monolayer of NbOI₂-type TaOClI (Cl and I on alternate bridges, with the metals paired across Cl), in a form with the metals paired across the other halogen, from a polar start, on its own relaxed lattice
functional: DFT-r2SCAN
remark: not checked against measurements; it has no polar well
energy relative to the polar phase: 11.22 meV per 8-atom cell

monolayer of NbOI₂-type TaOBrI (Br and I on alternate bridges, with the metals paired across Br), in a form with the metals paired across the other halogen, from a polar start, on its own relaxed lattice
functional: r²SCAN+rVV10
remark: not checked against measurements; it has no polar well
energy relative to the polar phase: 16.02 meV per 8-atom cell